Calculated properties

PBEsol on HSE06 geometries gives the point defect Pt_Ti in antiferrodistortive SrTiO3 (charge +1, spin 1/2, about C1 symmetry, nucleus: O with 1 Pt at 1.93 Å, 1 Ti at 2.07 Å and 2 Sr at 2.65 to 2.68 Å, 1.93 Å from the atom with the most spin) (remark: some of the distortion may be the host's own) an isotropic ¹⁷O hyperfine coupling a of -4.68 MHz, an axial ¹⁷O hyperfine coupling b (A∥ = a + 2b) of -20.6 MHz, a quadrupole coupling eQVzz/h of ¹⁷O of -6.41 MHz and a net spin on the atom (in its Voronoi cell) of 0.138 electrons. r2SCAN gives the point defect Nb_Si in zincblende GeSi in F-43m, No. 216 a displacement of the Nb atom from the lattice site (charge 0) of 0.38 Å. r2SCAN+rVV10 predicts that the (11-20) face of 4H-SiC, initially bare, after uptake of 18.6 H per square nanometre (1.07 nm² supercell) (remark: a rebuilt layer, which a real surface needn't reach; this method missed its lab check on level shifts) has a shift of the vacuum level from the unmodified surface (against the potential deep in the slab) of -0.85 eV. HSE06 on r2SCAN geometries predicts that an In atom (bonded to 5 O; 3.36 Å from the defect) at an O vacancy (charge +2; the missing O was bonded to 2 In and 2 Zn; nearest metals Zn at 2.2 Å, In at 2.5 Å, In at 2.6 Å, Zn at 2.7 Å and Zn at 3.1 Å) in amorphous oxide of In and Zn in the atomic ratio 1:2 (remark: such values missed their lab check, which had only other elements; a learned potential made the glass) has a quadrupole coupling C_Q of ¹¹⁵In of -148 MHz. B3LYP-D4/C-PCM predicts that the aqueous cleavage of the Si-O bond of SiF-O at a corner of the cube Si8O12, whose other corners bear H (a cluster model of SiO2) by water (3 additional explicit water molecules, pure water, associative mechanism) (remark: this method missed its lab check) has a Gibbs energy rise at 25 °C (between the two points that set ωB97M-V's barrier) of 66.8 kJ/mol. r2SCAN+rVV10 predicts that a slab model of the monoclinic HfO2 (-111) surface (P21/c, free-standing, 6 cation layers) (with 2 H2O taken up on each face, doped with 1 Al for Hf and 1 interstitial H per 44 Å² cell, dopants in the outermost cation layer) (remark: this method missed its lab check) has a segregation energy from the film's middle (negative if favorable) of -0.853 eV per Al. RPBE + harmonic transition-state theory on rescaled r2SCAN geometries and vibrations gives F_i migration in Ni2Al3 in P-3m1, No. 164 (along the fastest diffusion direction, in the (001) plane) (remark: not checked against measurements; the barrier within one plane is at rougher settings; one saddle of the network is mostly a move of host atoms, with an assumed prefactor; one hop wasn't confirmed by a DFT saddle, so a barrier may be higher; reaching this path from the most stable site may cost more) a log10 of the diffusivity in m²/s (100 °C) of -20.1, a log10 of the diffusivity in m²/s (400 °C) of -14.3, a log10 of the diffusivity in m²/s (800 °C) of -11.6, an activation energy of diffusion (Arrhenius slope at 400 °C) of 0.97 eV and a log10 of the diffusion prefactor D0 in m²/s (400 °C) of -7.0. r2SCAN ΔSCF predicts that Na on Cd's site next to a vacancy of Te in zinc-blende CdTe in F-43m (charge -1, atom: Na with 3 Te at 3.04 to 3.07 Å and 2 Cd at 3.53 Å, part of the defect) (remark: such values missed their lab check, which had only other elements) has a core-level Na 1s binding-energy shift (relative to Na on Cd's site at charge -1) of 0.92 eV, an initial-state part of the Na 1s shift (relative to Na on Cd's site at charge -1) of 0.89 eV and a final-state (screening) part of the Na 1s shift (relative to Na on Cd's site at charge -1) of 0.03 eV. r2SCAN predicts that a vacancy of Zr next to interstitial H in ZrSiO4 in I41/amd (charge -1) has a Bader charge of O (one atom 2.8 Å from the defect's centre) of -1.42 e, a Bader charge of O (one atom 2.9 Å from the defect's centre) of -0.85 e, a Bader charge of Si (one atom 3.0 Å from the defect's centre) of 3.19 e, a Bader charge of Zr (one atom 3.3 Å from the defect's centre) of 2.75 e, a Bader charge of Si (one atom 3.3 Å from the defect's centre) of 3.18 e and a Bader charge of O (one atom 3.5 Å from the defect's centre) of -1.49 e. PBEsol on r2SCAN geometries predicts that the point defect La_Mo in Mo3Al in Pm-3n, No. 223 (chemical potentials bounded by the elemental phases or spontaneous vacancy formation, competing compounds not considered) (remark: not checked against measurements) has a solution energy (Mo-rich, La from bulk La) of 3.72 eV and a solution energy (Al-rich, La from bulk La) of 3.40 eV. optB88-vdW//rev-vdW-DF2 gives CH3NCCH* → CH3N* + CHC* on the Sc/Si-terminated ScSi(010) surface (lattice parameters c < a < b) (remark: not checked against measurements) a reaction energy (each species adsorbed separately) of 0.81 eV. HSE06 predicts that the Sc_Al-Ge_Al associate in AlN (charge 0, spin 1/2, about C1 symmetry, nucleus: N with 2 Al at 1.84 to 1.86 Å, 1 Ge at 1.89 Å and 1 Sc at 2.08 Å, 1.89 Å from the atom with the most spin) (remark: this charge is never the stable one) has an isotropic ¹⁴N hyperfine coupling a of 35.8 MHz, an axial ¹⁴N hyperfine coupling b (A∥ = a + 2b) of 5.14 MHz, a net spin on the atom (in its Voronoi cell) of 0.107 electrons, a net s spin on the atom (in its PAW sphere) of 0.012 electrons and a net p spin on the atom (in its PAW sphere) of 0.062 electrons.